compound, symmetry, case, theory, remark, γ_surf [J/m2]
(101̄) Se₅S surface, "P2/c, no. 13", -, r2SCAN+rVV10, -, 0.22
(101) CaPt₂Al₂ surface, "I4/mmm, no. 139", -, r2SCAN meta-GGA, -, 1.33
(BF3)(PF3), P212121, (100) surface, r2SCAN+rVV10, -, 0.07
(001) KGaSb₄ surface, "Pnma, no. 62", -, r2SCAN+rVV10, may be polar, 0.55
(011̄8) WMo₃Te₈ surface, "R3m, no. 160", -, r2SCAN+rVV10, may be polar, 0.55
(100) Sr₄BiSbTe surface, "I2₁2₁2₁, no. 24", -, r2SCAN+rVV10, -, 0.65
(110) CaAlTiN₃ surface, "Cc, no. 9", -, GGA-PBEsol, may be polar, 1.60
(001) Rb₄Pd₂PoSe₂S surface, "Pmma, no. 51", -, r2SCAN+rVV10, -, 0.43
(011̄2) Cu₃BO₃ surface, "R3̄c, no. 167", -, r2SCAN+U, may be polar, 0.56
(001) Ta₃Nb₆H₅O₇ surface, "P4/mmm, no. 123", -, r2SCAN meta-GGA, -, 1.31
(011) Sn₄Si₂Se₃S₅ surface, "P1, no. 1", -, r2SCAN+rVV10, -, 0.29
(412̄) InSi₂P surface, "P2₁/m, no. 11", -, r2SCAN+rVV10, -, 1.21